Computed values

Ba2NbN3 (C2/c) by DFT-HSE06 -> theoretical VBM–CBM gap 3.0 eV